First-principles data

We ran PBEsol on the band of the symmetric N-H stretch of weakly hydrogen-bonded NH2 bonded to Hf and Si (2 modes per cell) at the reacting site after the step N-H* + N-Hf(NH2)3* → (N)2Hf(NH2)2* + NH3 (earlier: HfCl4 binds at N-H and loses Cl as HCl, then NH3 replaces the grafted group's Cl with NH2, releasing HCl (three times)) on β-Si3N4(0001) with 6.0 NH2 and 6.0 NH per nm² (1.5 nm² cell) (remark: the product may have lower forms) and found that its mean internuclear distance r of the bonds taking part in the stretch is 1.031 Å.